Cu (111), bare, reaction HexSH → SH* + C6H13* (HexSH = hexanethiol), 0.88 nm² cell
functional: r2SCAN+rVV10
remark: crowded by its periodic images
C-S distance at the transition state (a bond that the reaction breaks): 2.73 Å
lower bound on the transition state's imaginary frequency: 145 cm-1

Mo (110), bare, reaction HexSH → C6H13* + S* + H* (in which further bonds part too; HexSH = hexanethiol), 1.12 nm² cell
functional: r2SCAN+rVV10
remark: crowded by its periodic images
C-S distance at the transition state (a bond that the reaction breaks): 2.27 Å
lower bound on the transition state's imaginary frequency: 311 cm-1